Simulation summary

RPBE-D3//r²SCAN+rVV10 predicts that TMSCl on clean GaSb(110) (associative (non-dissociative) adsorption at 0.63 nm⁻²) (remark: the same calculation in r2SCAN+rVV10 missed its lab check) has a ΔE_ads (negative means binding) of -0.44 eV.
HSE06 on r²SCAN geometries predicts that a Ga atom (bonded to 4 O at 1.81 to 1.89 Å) in amorphous oxide with a metal composition of In:Ga:Zn = 2:3:1 (no defects, quench #6) (remark: such values missed their lab check; a learned potential made the glass) has a ⁷¹Ga quadrupole coupling constant (C_Q) of -22.9 MHz.
HSE06 on r²SCAN geometries gives a Zn atom (neighbours O at 1.96, 1.99, 1.99 and 2.08 Å; nearest metal Zn at 2.94 Å; 2.26 Å from the defect) at an O vacancy (charge +2; the missing O was bonded to 2 In and 2 Zn; nearest metals In at 2.2 Å, Zn at 2.3 Å, Zn at 2.5 Å, In at 2.7 Å and Zn at 2.9 Å) in amorphous indium zinc oxide with an atomic In:Zn ratio of 1:1 (remark: such values missed their lab check; a learned potential made the glass; includes a lasting rearrangement of the glass) a QCC C_Q for Zn-67 of 18.4 MHz and a η (EFG) of 0.56.
DFT (r2SCAN) predicts that W at the Σ13 (431)[-111] symmetric tilt grain boundary in fcc Cu (substituting on the most open Cu site, one solute atom per 0.98 nm²) (remark: this method missed its lab check) has a segregation energy relative to a substitutional site in bulk Cu (negative = favorable segregation) of -0.47 eV.